Simulation summary

PBEsol gives ThO2 [Fm-3m] (+1.8% shear strain between [001] and [110]) a strain energy per atom of 1.145 meV atom⁻¹ and a shearing stress (τ) of 1.423 GPa.